{"formula": "Ta3NiSi4", "sg": "Pm", "case": "-4.5% biaxial strain in the (001) plane", "xc": "PBE", "calculated E_gap [eV]": 0.0}
{"formula": "monoclinic Hf2S3O", "sg": "P21", "case": "biaxial ε∥ = -2.4%, (001) plane", "xc": "HSE06@PBE", "calculated E_gap [eV]": 2.3}